Simulation summary

According to r2SCAN meta-GGA, a Zr_Bi center in zircon-type bismuth vanadate (1 in 6) (remark: doubtful: the cell isn't fully relaxed) has a ΔE_sub of -5.06 eV.

At the r2SCAN+rVV10 level, an As_Cd center in cadmium stannate [Pbam, #55] (1 in 8) (remark: doubtful: it includes the strain energy of another functional's geometry) shows a ΔE_sub of 2.17 eV.

At the HSE06 hybrid DFT level, a Mg_In center in Ti₃In [Pm-3n, #223] (1 in 8) shows a ΔE_sub of 1.71 eV.

According to rVV10, As substituting for S (site 5 of 6) in WVS3Te [P3m1] (1 in 18) has a ΔE_sub of 1.38 eV.

According to HSE06 hybrid DFT, an Au_Ni center in RhNi₂Zn₃ [P4/mmm, #123] (1 in 8) has a ΔE_sub of 0.14 eV.

According to PET-OMat-S (machine-learned potential), Au substituting for Nb (5-fold site) in Ba2Nb5O9 [P4/mmm] (1 in 10) has a ΔE_sub of 3.87 eV.

At the HSE06 hybrid DFT level, a Cd_Cu center in YScAgCu [P4mm, #99] (1 in 8) shows a ΔE_sub of -0.04 eV.

At the AM05 level, a S_Sb center (site 5 of 7) in In₂Ga₅Sb₇ [P1, #1] (1 in 14) (remark: doubtful: it includes the strain energy of another functional's geometry) shows a ΔE_sub of 0.00 eV.

At the MACE-MPA-0 (machine-learned potential) level, a Cl_Se center (next to 4 Zn) in MgZn₂SSe₂ [Imm2, #44] (1 in 10) shows a ΔE_sub of 0.01 eV.

At the vdW-DF-C09 level, Pd substituting for Ag (14-fold site) in LaAg8Cu4 [C2/m] (1 in 16) (remark: doubtful: it includes the strain energy of another functional's geometry) shows a ΔE_sub of -0.58 eV.

According to r2SCAN meta-GGA, a Pd_Al center in Ti₅Al₂C₃ MAX phase (1 in 8) has a ΔE_sub of 0.50 eV.

According to r2SCAN+rVV10, Hf substituting for V in LaVO4 [P21/c] (1 in 4) has a ΔE_sub of 1.20 eV.

According to r2SCAN meta-GGA, a Fe_Mn center in TiMn₂ [Fd-3m, #227] (1 in 16) (remark: doubtful) has a ΔE_sub of -1.40 eV.

At the DFT (PBEsol) level, a Li_Hg center (site 3 of 3) in Cd₂Hg₃Zn₂Te₇ [P1, #1] (1 in 6) shows a ΔE_sub of -0.78 eV.

According to r2SCAN meta-GGA, a Sn_Ga center (next to 1 As, 2 P and 1 Sb) in Ga₃PAsSb [Pmn2₁, #31] (1 in 12) (remark: doubtful) has a ΔE_sub of 1.44 eV.

According to PET-OMAD-S (machine-learned potential), a Se_S center in Co₂AgS₄ [I4₁/amd, #141] (1 in 16) has a ΔE_sub of 0.29 eV.

At the MS1 level, a S_N center (3-fold site) in Hf₃N₂O₃ [Cmc2₁, #36] (1 in 8) (remark: doubtful: it includes the strain energy of another functional's geometry) shows a ΔE_sub of 2.10 eV.

At the MACE-MPA-0 (machine-learned potential) level, a Br_I center in a sheet of Ca₂MnI₆ (1 in 24) shows a ΔE_sub of -0.59 eV.

According to MACE-MPA-0 (machine-learned potential), a Zn_Ni center in MnPdNiAu [I-4m2, #119] (1 in 8) has a ΔE_sub of -0.77 eV.

According to HSE06 hybrid DFT, Ca substituting for Ba (20-fold site) in BaPt3 [C2/m] (1 in 9) (remark: doubtful: it includes the strain energy of another functional's geometry) has a ΔE_sub of 0.08 eV.

At the DFT-LDA level, a Br_S center in Mg₄STe₃ [Pmn2₁, #31] (1 in 4) (remark: doubtful: it includes the strain energy of another functional's geometry) shows a ΔE_sub of 1.86 eV.

At the HSE06 hybrid DFT level, a Ge_Sb center in Sr₂ZnSb₂ [Ibam, #72] (1 in 12) shows a ΔE_sub of 1.79 eV.

According to GAM, a Pt_Ti center in C11b Ti₂Pd (1 in 18) (remark: doubtful: it includes the strain energy of another functional's geometry) has a ΔE_sub of -0.06 eV.

According to r2SCAN meta-GGA, Y substituting for Ca in CaB2H8 [P42/m] (1 in 4) has a ΔE_sub of 1.47 eV.